Calculated properties

HSE06 hybrid DFT gives TaFeGe (space group P63mc) a computed band gap of 0.00 eV.